| compound | space group | method | result | experiment |
|---|---|---|---|---|
| PtAs2 | Pa-3 | PBEsol | a-axis length 5.983 Å; calculated density 10.70 g/cc; mean distance to the closest neighbouring atom 2.450 Å | a = 5.94 Å (sperrylite, pyrite type, X-ray diffraction), density 10.778 g/cm³ (pyrite, 298 K, X-ray diffraction) |
| La2RhAuC | P4/mmm | r²SCAN | a-axis length 5.356 Å; unit cell dimension c 3.873 Å; calculated density 8.815 g/cc; mean distance to the closest neighbouring atom 2.507 Å | - |